Computed values

tetragonal CrGa3 in P42/mnm, no. 136, neutral Ga monovacancy (V_Ga) (2-fold site), simulation box of 32 atoms
functional: DFT-r2SCAN
remark: doubtful
total spin magnetic moment of the cell: 3 μB
highest spin moment of any atom: 1.863 μB

tetragonal ScTiP(101) surface in P4/nmm, no. 129, t_film = 13.1 Å
functional: DFT-HSE06
calculated E_gap: 0.00 eV

tetragonal Y2ScCu3 in P4/mmm, no. 123, neutral Sc monovacancy (V_Sc), vs. pure elements, 24 atoms/cell
functional: DFT-r2SCAN
defect formation energy: 2.64 eV

trigonal InAuSb2(11-20) surface in P3m1, no. 156, t_film = 8.6 Å
functional: DFT-r2SCAN
electronic density of states near the Fermi level (within about 0.2 eV): 0.092 states/eV per atom

monoclinic RbBeI3(001) surface in C2/m, no. 12, t_film = 18.0 Å
functional: HISS
calculated E_gap: 5.36 eV

Sr2Ag2TeSBr2 in Imma
functional: DFT-PBEsol
cell volume per atom: 25.5 Å³/atom

SiGe in Pmma, (100) surface, 7.8 Å film, hydrogen-capped
functional: vdW-DF-cx
CBM depth below vacuum: 3.42 eV

monoclinic Zr2AuAl2 in C2/m, no. 12
functional: OFR2
electronic density of states near the Fermi level (within about 0.4 eV): 0.623 states/eV per atom

tetragonal TaIrCo6 in P4/mmm, no. 123, Ni atom occupying an Ir lattice site (Ni_Ir), 1-in-4 replacement
functional: DFT-r2SCAN
length of lattice vector a: 3.599 Å
length of lattice vector c: 7.294 Å
⟨d⟩ from the doped site to its 12 NNs: 2.476 Å
relative change in volume per atom: -1.271 %

rhombohedral ordered In0.5Ga0.5N in R3m, no. 160, neutral antisite In on the Ga sublattice (In_Ga), vs. pure elements, 28 atoms/cell
functional: DFT-r2SCAN
defect formation energy: 0.83 eV

tetragonal BaCaGa in P4/nmm, no. 129
functional: DFT-r2SCAN
cell volume per atom: 36.5 Å³/atom

MgLaRu in P31m
functional: r2SCAN+rVV10
electronic density of states near the Fermi level (within about 0.4 eV): 0.548 states/eV per atom

trigonal RbAg2FeV2O8 in P-3, no. 147, neutral antisite Rb on the Ag sublattice (Rb_Ag), simulation box of 42 atoms
functional: DFT-HSE06
remark: not the ground state
calculated largest gap near E_F: 3.204 eV
calculated E_LUMO − E_HOMO: 3.204 eV
total spin magnetic moment of the cell: 15 μB
highest spin moment of any atom: 4.168 μB

tetragonal BaAuAl6 in P4/mmm, no. 123
functional: WC
electronic density of states near the Fermi level (within about 0.4 eV): 0.262 states/eV per atom

Hf6AgSb2, slab cut parallel to the (10-10) plane, ~13 Å thick, indexed on the ordered crystal's axes, outermost Hf replaced by Ti
functional: DFT-HSE06
net magnetization: 0.32 μB per atom

cubic Ru9Zn7Sb8 in Fm-3m, no. 225
functional: rev-vdW-DF2
electronic density of states near the Fermi level (within about 0.4 eV): 0.654 states/eV per atom